DFT results

RPBE against the same mixture relaxed again gives Fe3B2 (P4/mbm) (compare: mixture) a RPBE formation energy with respect to the mixture of competing phases of 36 meV/atom.

RPBE against the same mixture relaxed again gives ScBC (No. 63) (compare: mixture) a RPBE formation energy with respect to the mixture of competing phases of 103 meV/atom.